Calculations on a Re-on-Al substitution in magnesium aluminate spinel with r2SCAN with HSE06 band edges (remark: such peaks were too low in GaN) yield a luminescence band maximum for radiative capture of a hole by the defect with charge 0 of 3.47 eV.
With r2SCAN with HSE06 band edges, we obtain for a Ru-on-Al substitution in Al7BN8 [Cm] (atomically ordered alloy, substitution at the 4b Wyckoff site, 4 neighbouring N atoms, average site–N distance 1.90 Å) (remark: such peaks were too low in GaN) an emission peak energy for radiative electron capture in charge state +1 of 1.77 eV.
With r2SCAN with HSE06 band edges, we obtain for a Fe-on-Be substitution in bromellite (beryllium oxide) (remark: such peaks were too low in GaN; this method missed its lab check on levels) an emission peak energy for radiative electron capture in charge state +1 of 4.74 eV.
Calculations on an interstitial Co atom in ordered In0.25Al0.75P [P-43m] (alloy with an ordered atomic arrangement) with r2SCAN with HSE06 band edges (remark: a lower state may be missing; such peaks were too low in GaN) yield a luminescence band maximum for radiative capture of a hole by the defect with charge 0 of 1.39 eV.
Calculations on Cr on Mg's site in MgZnO2 [Pmc21] (an ordered alloy) with r2SCAN with HSE06 band edges (remark: such peaks were too low in GaN; this method missed its lab check on levels) yield a luminescence band maximum for radiative capture of a hole by the defect with charge +1 of 0.99 eV.
Calculations on a vanadium-on-Mg substitution in ordered Mg0.75Cd0.25Te [P-43m] (alloy with an ordered atomic arrangement) with r2SCAN+rVV10 with HSE06 band edges (remark: such peaks were too low in GaN; this method missed its lab check on levels) yield an emission peak energy for radiative electron capture in charge state +1 of 1.19 eV.
With r2SCAN with HSE06 band edges, we obtain for a Br-on-O substitution in C-type scandium oxide (remark: such peaks were too low in GaN; this method missed its lab check on levels) a luminescence band maximum for radiative capture of a hole by the defect with charge 0 of 3.82 eV.
With r2SCAN with HSE06 band edges, we obtain for Ag on Y's site in rhombohedral YOF [R-3m] (remark: such peaks were too low in GaN) an emission peak energy for radiative electron capture in charge state -1 of 2.73 eV.
Calculations on a Ge-on-Zn substitution in ordered Mg0.125Zn0.875Se [F-43m] (atomically ordered alloy, substitution at the 4b Wyckoff site, 4 neighbouring Se atoms, average site–Se distance 2.47 Å) with r2SCAN with HSE06 band edges (remark: such peaks were too low in GaN) yield a luminescence band maximum for radiative capture of a hole by the defect with charge 0 of 0.93 eV.
With r2SCAN with HSE06 band edges, we obtain for an interstitial Fe atom in bixbyite dysprosium oxide (remark: a lower state may be missing; such peaks were too low in GaN) a luminescence band maximum for radiative capture of a hole by the defect with charge +1 of 1.93 eV.